With hybrid DFT (HSE06), we obtain for SnPbIn2Rb2 (P4mm) (applied [001]–[110] shear of +3.6%) (remark: doubtful) an average DOS within approximately ±0.2 eV of the Fermi level of 0.162 states/eV per atom.